* Si_ad on Si-terminated PdSi(001) (MnP type), lowest-energy termination, no surface reconstruction: DFT-r2SCAN (remark: not checked against measurements; its lowest form is Si vacancy plus 2 × Si adatom; a lower path may exist; a lower form of the defect may exist; may depend on the cell's size; this ideal face wouldn't be stable in equilibrium; an unusually large prefactor, for which the harmonic approximation is untested) harmonic TST attempt frequency for the hop across [010] 11000 THz